Formula & Symmetry & Case & Theory & Remark & Result \\
\hline
NaK$_2$P & R3m & temperature: 300 & Boltzmann equation in the hybrid HSE06 & - & mean width of the phonons, as a share of their frequency, at 300 K by the Boltzmann equation in HSE06 8.27 % \\
KSnSb & P63mc & temperature: 600, bands: hse06, carriers: electrons, doping: 19 & derived from AMSET without the carriers' screening of phonons (r2SCAN's bands fitted to HSE06's, with spin-orbit coupling), and from the phonons' Boltzmann equation (r2SCAN) & - & peak figure of merit with electrons at 600 K for the lattice scaled from 300 K 1.46 \\
Ir$_4$YbGe$_2$P$_{10}$ & C2/m & - & DFT-r2SCAN & - & computed band gap 0.00 eV \\
GaAl3Te6 & Pm & gap: HSE06, wavelength: 589, thickness: 500 & r2SCAN with independent particles and HSE06's gap, at long wavelengths & - & long-wave refractive index by independent particles 2.72; long-wave birefringence by independent particles 0.078 \\
Ru$_3$Ti$_2$Sc(101) surface & P4/mmm & - & DFT-PBEsol & - & surface energy 2.79 J/m² \\
YAg$_2$Zn$_2$As$_3$O$_{12}$ & I4$_1$/acd & - & DFT-r2SCAN & - & net moment 0.00 μB per atom \\
La3Ti2Ge4N11 & P42bc & (101) surface & DFT-r2SCAN & may be polar & surface energy 1.49 J/m² \\
indium antimonate & I4$_1$md & - & DFT-r2SCAN & - & bulk modulus 187 GPa \\